DFT results

* hexagonal YCu3Ga2 intermetallic [P6/mmm]: r²SCAN, from the optical spectrum plasma energy of the free electrons 5.35 eV
* tetragonal Ta2S (tantalum sulfide) [P4/nmm]: r²SCAN, from the optical spectrum plasma energy of the free electrons 3.56 eV